First-principles data

Q: What does HSE06 hybrid DFT give for SnGeO4 in Cmmm, no. 65?
A: The calculated bandgap is 3.06 eV.

Q: What does mBEEF give for Ta2MoWN2 in P4mm, no. 99 (1:1 superlattice) (remark: doubtful: it includes the strain energy of another functional's geometry)?
A: The formation enthalpy is -0.73 eV/atom.

Q: What does vdW-DF-cx give for SrNiCuAu in Pm (1 + 1 superlattice) (remark: doubtful: the average over energy may be far from the value at the Fermi level itself, and can even change the other way)?
A: The density of electronic states g(E) within roughly 0.4 eV on either side of the Fermi level is 0.559 states/eV per atom.

Q: What does r2SCAN meta-GGA give for Ba2Mg4Au2ZnCd in P4mm (1 + 1 superlattice)?
A: The density of electronic states g(E) within roughly 0.4 eV on either side of the Fermi level is 0.616 states/eV per atom.

Q: What does MACE-MPA-0 (machine-learned potential) give for B2AsP in P-4m2, no. 115 (1:1 superlattice)?
A: The average volume per atom is 12.7 Å^3/atom.

Q: What does r2SCAN meta-GGA give for Pd4TeS in P-3m1 (2 + 2 superlattice)?
A: The B0 is 128 GPa.

Q: What does DFT (PBEsol) give for CrFePt6 in P4/mmm (1 + 1 superlattice)?
A: The formation enthalpy is -0.20 eV/atom.

Q: What does HSE06 hybrid DFT give for TiNi5 in Cmmm?
A: The calculated bandgap is 0.00 eV.

Task: estimate the HSE06 hybrid DFT result for HfZr3Ti3In in P-6m2 (1 + 1 superlattice).
Answer: calculated bandgap 0.00 eV

Task: estimate the HSE06 hybrid DFT result for FeRuAl2 in P4/mmm, no. 123.
Answer: magnetic moment 0.53 Bohr magnetons per atom

Q: What does HSE06 hybrid DFT give for PdRu in P-3m1 (4 + 4 superlattice)?
A: The average volume per atom is 14.0 Å^3/atom.

Task: estimate the HSE06 hybrid DFT result for Ba2ZnHgO4 in P2_1/m, no. 11 (2:2 superlattice).
Answer: calculated bandgap 3.77 eV

Task: estimate the DFT (PBEsol) result for RhCo4 in C2/m.
Answer: formation enthalpy 0.07 eV/atom

Task: estimate the r2SCAN meta-GGA result for Ta3Nb3Te2 in R-3 (2 + 2 superlattice).
Answer: density of electronic states g(E) within roughly 0.4 eV on either side of the Fermi level 0.493 states/eV per atom

Task: estimate the DFT (PBEsol) result for Ca4CdSnPb in R3m (1 + 1 superlattice).
Answer: density of electronic states g(E) within roughly 0.4 eV on either side of the Fermi level 0.273 states/eV per atom

Task: estimate the G0W0+BSE result for GeS2 in P4_2/nmc, no. 137.
Answer: reflectance R at λ = 589 nm 17.98 % and optical constant n at 589 nm 2.473
When GeS2 (amorphous) is measured, the refractive index is 2.2 (at 589 nm).

Q: What does HSE06 hybrid DFT give for AlCo2 in Fd-3m, no. 227?
A: The calculated bandgap is 0.00 eV.

Q: What does PET-MAD-S 1.6 (machine-learned potential) give for Cs2Al2BiAsH2 in P3m1, no. 156 (1:1 superlattice)?
A: The B0 is 29 GPa.

Task: estimate the revPBE0 result for ZrGeO4 in Cmmm, no. 65.
Answer: calculated bandgap 3.93 eV

Task: estimate the MACE-MPA-0 (machine-learned potential) result for Co6Al5Ge in Cmmm.
Answer: average volume per atom 11.6 Å^3/atom

Q: What does MS0 give for PtRhIn4 in Pmmn, no. 59 (2:2 superlattice)?
A: The calculated bandgap is 0.00 eV.

Q: What does DFT (PBEsol) give for AgNi in Cmmm, no. 65?
A: The density of electronic states g(E) within roughly 0.4 eV on either side of the Fermi level is 1.175 states/eV per atom, the degree of spin polarisation around EF is -38.06 % and the largest local magnetic moment (spin contribution) is 0.388 μ_B.

Task: estimate the HSE06 hybrid DFT result for MgCdScN in P2/c (2 + 2 superlattice).
Answer: average volume per atom 18.1 Å^3/atom

Q: What does HSE06 hybrid DFT give for CsRbCu2SSe in Cm (2 + 2 superlattice)?
A: The density ρ is 3.672 g cm⁻³, the average nearest-neighbor distance is 2.625 angstrom, the cell length a is 15.09 angstrom, the lattice parameter b is 5.287 angstrom, the lattice parameter c is 10.35 angstrom and the angle between the a and c axes of the conventional cell is 90.08 °.

Task: estimate the r2SCAN meta-GGA result for TaTiW2 in Pmmm (3 + 3 superlattice).
Answer: density of electronic states g(E) within roughly 0.4 eV on either side of the Fermi level 1.132 states/eV per atom

Task: estimate the rMS-RPBEl result for Ti2Fe2Ir2AlGa in P-4m2, no. 115 (2:2 superlattice).
Answer: formation enthalpy -0.78 eV/atom

Q: What does HSE06+BSE give for zircon-type LuVO4 in I41/amd (remark: doubtful)?
A: The lowest direct exciton binding energy is 1.056 eV and the n_BSE(589 nm) is 2.199.

Task: estimate the r2SCAN meta-GGA result for Rb2SrCaAsP in Pmm2, no. 25 (1:1 superlattice).
Answer: density ρ 3.084 g cm⁻³, average nearest-neighbor distance 3.142 angstrom, cell length a 5.247 angstrom, lattice parameter b 5.261 angstrom, lattice parameter c 7.891 angstrom and average distance from As to its 4 nearest neighbors 3.041 angstrom

Task: estimate the WC result for IrGeP in Pmn2_1, no. 31.
Answer: formation enthalpy -0.54 eV/atom

Q: What does DFT (PBEsol) give for Nb2NiRu in Pmmm, no. 47 (3:3 superlattice)?
A: The density of electronic states g(E) within roughly 0.4 eV on either side of the Fermi level is 0.998 states/eV per atom.

Task: estimate the r2SCAN+rVV10 result for an atomically thin sheet of Te2Se (parallel-stacked bilayer, Te on top of Te) (remark: doubtful: a label or description may not fit the structure that was computed).
Answer: ionisation energy 5.83 eV

Task: estimate the DFT-LDA result for Y2PtAl in Amm2, no. 38.
Answer: density of electronic states g(E) within roughly 0.4 eV on either side of the Fermi level 0.960 states/eV per atom